Computed values

Task: estimate the r2SCAN+rVV10 result for the enol tautomer of hexafluoroacetylacetone adsorbed on a bare platinum (111) surface (0.94 intact molecules per nm²).
Answer: net Bader charge on the adsorbate -0.41 e and work function change on adsorption 0.01 eV

Task: estimate the rev-vdW-DF2 result for SiCl4 adsorbed on Si-terminated Mo3Si(110) precovered with 8.9 O per nm² (surface cell area 1.35 nm²) (remark: the layer has a lower arrangement that the search missed).
Answer: net Bader charge on the adsorbate 0.02 e, work function change on adsorption -0.13 eV and highest harmonic wavenumber of the adsorbate 600 cm-1

Task: estimate the rev-vdW-DF2 result for Al(C2H5)3I adsorbed on Al-terminated D023-ZrAl3(110).
Answer: net Bader charge on the adsorbate -0.82 e, work function change on adsorption (one adsorbate per 1.47 nm²) 0.11 eV and highest harmonic wavenumber of the adsorbate 2991 cm-1

Task: estimate the rev-vdW-DF2 result for single O atom on the (110) facet of CoAl terminated by both Al and Co, precovered with 13.2 O per square nanometre (surface cell area 0.91 nm²) (remark: the surface itself rearranges; the layer rearranges into a higher form than its reference, and a lower one may exist; an adsorbed state may be short-lived; may include a further rebuilding of the surface).
Answer: net Bader charge on the adsorbate -1.47 e, work function change on adsorption 0.46 eV and highest harmonic wavenumber of the adsorbate 656 cm-1

Task: estimate the rev-vdW-DF2 result for Ru/Si-terminated CsCl-type RuSi(110) precovered with 12.3 F per nm², with SiCl4 adsorbed (surface cell area 0.97 nm²) (remark: the surface itself rearranges; the layer rearranges into a lower form than its reference; an adsorbed state may be short-lived; the layer has a lower arrangement that the search missed; may include a further rebuilding of the surface).
Answer: net Bader charge on the adsorbate 0.04 e, work function change on adsorption -0.11 eV and highest harmonic wavenumber of the adsorbate 594 cm-1

Task: estimate the r2SCAN+rVV10 result for HBr adsorbed on bare Re(0001) (coverage 0.95 per nm², intact) (remark: at best metastable, as a reacted form is lower in r2SCAN+rVV10).
Answer: net Bader charge on the adsorbate 0.04 e and work function change on adsorption -0.54 eV

Task: estimate the rev-vdW-DF2 result for TiCl4 coadsorbed with a pre-existing N(CH3)2 adlayer (3.7 per nm²) on Si-terminated C54-TiSi2(111) (surface cell area 1.36 nm²).
Answer: net Bader charge on the adsorbate -0.39 e, work function change on adsorption 1.24 eV and highest harmonic wavenumber of the adsorbate 466 cm-1

Task: estimate the r2SCAN+rVV10 result for ZnEt2 adsorbed on AlN(0001), with OH on three in four of the top Al atoms and H2O on the rest (coverage 1.00 per nm², intact) (remark: the slab has an unscreened polarization field; the surface is metastable, as it has a lower form).
Answer: net Bader charge on the adsorbate 0.05 e and vacuum level shift on adsorption 0.46 eV

Q: What does rev-vdW-DF2 give for incoming Cl atom adsorbed on Ir(111) with 3.9 N per nm² already on the surface (surface cell area 1.03 nm²)?
A: The net Bader charge on the adsorbate is -0.31 e, the work function change on adsorption is -0.14 eV and the highest harmonic wavenumber of the adsorbate is 218 cm-1.

Q: What does r2SCAN+rVV10 give for adsorbed O3 on a bare monoclinic ZrO2 (001) surface (0.93 intact molecules per nm²) (remark: the surface is metastable, as it has a lower form; at best metastable, as a reacted form is lower in r2SCAN+rVV10; a bond of the surface opens)?
A: The net Bader charge on the adsorbate is -0.75 e and the vacuum level shift on adsorption is 0.23 eV.

Task: estimate the rev-vdW-DF2 result for N2O on Ru(0001) + 3.1 Me-amd/nm² precoverage (1.59 nm² cell, Me-amd: N,N'-dimethylacetamidinate).
Answer: net Bader charge on the adsorbate -1.31 e, work function change on adsorption 0.09 eV and highest harmonic wavenumber of the adsorbate 955 cm-1

Task: estimate the rev-vdW-DF2 result for CH adsorbed on Si-terminated RhSi(011) (MnP type, axes b < a < c) carrying 12.6 preadsorbed Si per nm² (surface cell area 1.58 nm²) (remark: the search may have missed a lower arrangement of the layer).
Answer: net Bader charge on the adsorbate -1.95 e, work function change on adsorption -0.05 eV and highest harmonic wavenumber of the adsorbate 2967 cm-1

Q: What does rev-vdW-DF2 give for AlH(CH3)2 adsorbed on Al-terminated γ-TiAl(110) precovered with 8.8 Cl per nm² (surface cell area 1.37 nm²) (remark: the surface itself rearranges; the layer rearranges into a lower form than its reference; it may split as it lands; the layer has a lower arrangement that the search missed; the search may have missed a lower arrangement of the layer; may include a further rebuilding of the surface; the layer is metastable)?
A: The net Bader charge on the adsorbate is 0.06 e, the work function change on adsorption is -0.35 eV and the highest harmonic wavenumber of the adsorbate is 3029 cm-1.

Q: What does r2SCAN+rVV10 give for acetic acid adsorbed on α-cristobalite SiO2(101) with 4.9 NH2 per nm² (0.61 intact molecules per nm²) (remark: the surface is metastable, as it has a lower form)?
A: The net Bader charge on the adsorbate is -0.06 e and the vacuum level shift on adsorption is 0.26 eV.

Q: What does rev-vdW-DF2 give for Rh(acac)(cod) adsorbed on Rh(211) precovered with 7.9 NH per nm² (1.78 nm² cell, acac: acetylacetonate, cod: 1,5-cyclooctadiene)?
A: The net Bader charge on the adsorbate is -0.05 e, the work function change on adsorption is -0.09 eV and the highest harmonic wavenumber of the adsorbate is 3072 cm-1.

Q: What does rev-vdW-DF2 give for Al(N(CH3)2)3 adsorbed on Al-terminated RuAl(100) precovered with 1.9 Me-amd per nm² (1.61 nm² cell, Me-amd: N,N'-dimethylacetamidinate)?
A: The net Bader charge on the adsorbate is -0.53 e, the work function change on adsorption is 0.08 eV and the highest harmonic wavenumber of the adsorbate is 3074 cm-1.

Q: What does rev-vdW-DF2 give for ScCp3 adsorbed on Al/Sc-terminated Al3Sc(111) precovered with 6.9 CH3 per nm² (surface cell area 2.03 nm²)?
A: The net Bader charge on the adsorbate is -0.04 e, the work function change on adsorption is 0.00 eV and the highest harmonic wavenumber of the adsorbate is 3164 cm-1.

Q: What does rev-vdW-DF2 give for TaF4 adsorbed on Al-terminated Al3Ta(110) precovered with 2.9 I per nm² (surface cell area 1.4 nm²)?
A: The net Bader charge on the adsorbate is -1.78 e, the work function change on adsorption is -0.06 eV and the highest harmonic wavenumber of the adsorbate is 472 cm-1.

Q: What does r2SCAN+rVV10 give for hexafluoroacetylacetone (enol) adsorbed on fluorinated rutile TiO2(110), with 5.2 terminal F and 5.2 bridging F per nm² (coverage 0.87 per nm², intact) (remark: the surface is metastable, as it has a lower form)?
A: The net Bader charge on the adsorbate is 0.01 e and the vacuum level shift on adsorption is -0.08 eV.

Task: estimate the rev-vdW-DF2 result for Hf(CH3O)(MeCp)2N adsorbed on Hf/N-terminated HfN(100).
Answer: net Bader charge on the adsorbate -1.29 e, work function change on adsorption (one adsorbate per 1.54 nm²) -0.10 eV and highest harmonic wavenumber of the adsorbate 3165 cm-1

Q: What does rev-vdW-DF2 give for Co(acac)2 adsorbed on Si-terminated CoSi2(111) precovered with 6.1 Co per nm² (1.49 nm² cell, acac: acetylacetonate)?
A: The net Bader charge on the adsorbate is -0.61 e, the work function change on adsorption is -0.78 eV and the highest harmonic wavenumber of the adsorbate is 3111 cm-1.

Q: What does rev-vdW-DF2 give for Zr(cyclo[C(CH2)CHCHCHCH])(MeCp) adsorbed on Si-terminated ZrSi2(021) (axes c < a < b)?
A: The net Bader charge on the adsorbate is 0.01 e, the work function change on adsorption (one adsorbate per 1.53 nm²) is -1.24 eV and the highest harmonic wavenumber of the adsorbate is 3173 cm-1.

Task: estimate the rev-vdW-DF2 result for CO adsorbed on Al/Rh-terminated RhAl(110) precovered with 4.0 Cl per nm² (1.01 nm² cell).
Answer: net Bader charge on the adsorbate -0.16 e, work function change on adsorption 0.27 eV and highest harmonic wavenumber of the adsorbate 2005 cm-1

Q: What does r2SCAN+rVV10 give for NH2 adsorbed on F-terminated Si(111), with one F on each top Si atom (0.87 intact molecules per nm²) (remark: an idealized termination; some Bader basins are ill defined)?
A: The net Bader charge on the adsorbate is -0.76 e.

Q: What does rev-vdW-DF2 give for Cu-precovered (5.5 nm⁻²), Al-terminated θ-CuAl2(001) with adsorbed CuCl (surface cell area 1.46 nm²) (remark: an adsorbed state may be short-lived; the layer has a lower arrangement that the search missed)?
A: The net Bader charge on the adsorbate is -1.14 e, the work function change on adsorption is 0.15 eV and the highest harmonic wavenumber of the adsorbate is 267 cm-1.

Task: estimate the r2SCAN+rVV10 result for MoCl5 on aminated monoclinic HfO2(001) bearing 3.8 nm⁻² bridging NH2 and 3.8 nm⁻² bridging OH (0.95 intact molecules per nm²) (remark: partly dissociated, with a bond stretched by over 18%; the surface is metastable, as it has a lower form).
Answer: net Bader charge on the adsorbate -0.40 e, vacuum level shift on adsorption 1.51 eV and magnitude of the adsorbate's Hirshfeld spin moment 0.94 μB

Q: What does rev-vdW-DF2 give for CHCHCHCC adsorbed on Al/Cu-terminated η2-CuAl(001) (axes b < c < a) (remark: the surface itself rearranges)?
A: The net Bader charge on the adsorbate is -3.19 e, the work function change on adsorption (one adsorbate per 1.23 nm²) is -0.04 eV and the highest harmonic wavenumber of the adsorbate is 3015 cm-1.

Task: estimate the rev-vdW-DF2 result for TiF4 adsorbed on Al-terminated Al3Ti(110) precovered with 15.0 F per nm² (surface cell area 1.4 nm²) (remark: the surface itself rearranges; an adsorbed state may be short-lived; the layer has a lower arrangement that the search missed; may include a further rebuilding of the surface).
Answer: net Bader charge on the adsorbate -0.02 e, work function change on adsorption 0.19 eV and highest harmonic wavenumber of the adsorbate 766 cm-1

Task: estimate the r2SCAN+rVV10 result for CH4 on fluorinated wurtzite ZnO(0001) (5.6 bridging F/nm²) (0.92 intact molecules per nm²) (remark: the slab has an unscreened polarization field).
Answer: net Bader charge on the adsorbate 0.02 e and vacuum level shift on adsorption -0.21 eV

Q: What does r2SCAN+rVV10 give for SiH(NMe2)3 adsorbed on fluorinated bixbyite Y2O3(111), with 3.1 bridging F per nm² (0.52 intact molecules per nm²)?
A: The net Bader charge on the adsorbate is 0.09 e and the vacuum level shift on adsorption is -0.12 eV.

Task: estimate the r2SCAN+rVV10 result for W(CO)6/θ-TaN(0001) with a full monolayer of NH on the next-layer N positions (1.12 intact molecules per nm²) (remark: an idealized termination).
Answer: net Bader charge on the adsorbate -0.07 e and work function change on adsorption 0.23 eV

Task: estimate the rev-vdW-DF2 result for Nb(CH3)3Cl2 adsorbed on Si-terminated NbSi2(10-12) precovered with 13.7 Si per nm² (1.53 nm² cell) (remark: an adsorbed state may be short-lived; a ligand has nearly left the adsorbed molecule; the layer has a lower arrangement that the search missed).
Answer: net Bader charge on the adsorbate -0.44 e, work function change on adsorption -0.32 eV and highest harmonic wavenumber of the adsorbate 3026 cm-1